DFT results

AgLiTaNbO6 in R3, +2% uniaxial strain along [0001]; DFT (PBE) (remark: doubtful); conduction-band effective mass: 1.80 m0
Zn3IrEu2 in No. 194; PBE+U; ΔEf: -0.34 eV per atom
Nb2ZrC3 in No. 164; DFT (PBEsol); volume per atom: 11.5 A^3/atom
wurtzite ZnS in No. 186, +0.75% uniaxial strain along [0001]; DFT (PBEsol); strain energy: 0.342 meV per atom; uniaxial stress (tension positive): 0.935 GPa
SnZr2Ba3O9 in No. 65; DFT (PBE); density: 6.363 g/cm³; nearest-neighbor distance averaged over all atoms: 2.270 angstrom; unit-cell edge length a: 5.942 angstrom; b lattice parameter: 17.82 angstrom; lattice parameter c: 4.224 angstrom; average of the 6 shortest interatomic distances from the Zr site: 2.109 angstrom
In7Cu2Ag2Au in No. 3; DFT (r2SCAN); volume per atom: 20.5 A^3/atom
ordered Ba0.5Ca0.5Sb2 in No. 6; DFT (PBE); smallest first-neighbour distance of calcium: 3.322 angstrom; longest Ca bond length in the first coordination shell: 3.608 angstrom
GaCrS2Cl2, atomically thin sheet; hybrid DFT (HSE06) (remark: doubtful); IP: 6.92 eV
ordered GaP0.5Sb0.5 in No. 123; SevenNet-0 (machine-learned potential); ΔEf: 0.05 eV per atom
BeCd3O4 in I-42m; HSE06@PBE; calculated energy gap: 1.69 eV
spinel Cr2CoO4 in No. 227; DFT (PBEsol); maximum site-projected spin moment: 2.290 μB
Sb2Se3 in No. 62, +2% biaxial strain in the (100) plane; PBE+D3(BJ); longest Sb bond length in the first coordination shell: 3.183 angstrom; out-of-plane strain normal to (100): -1.665 %
ordered HgSe0.5Te0.5 in No. 160, -1% uniaxial strain along [0001]; Stillinger-Weber (force field); strain energy: 0.497 meV per atom; uniaxial stress (tension positive): -0.514 GPa
ordered AlP0.5As0.25Sb0.25 in No. 8; DFT (PBE); density: 3.227 g/cm³; nearest-neighbor distance averaged over all atoms: 2.432 angstrom; unit-cell edge length a: 13.43 angstrom; b lattice parameter: 4.055 angstrom; lattice parameter c: 7.032 angstrom; conventional unit cell angle β: 100.0 deg
Al6NbTi in No. 12; DFT (r2SCAN); average of the 12 shortest interatomic distances from the Nb site: 2.822 angstrom
V3Sc3N8 in No. 174; PET-OMAD-S (machine-learned potential); volume per atom: 14.2 A^3/atom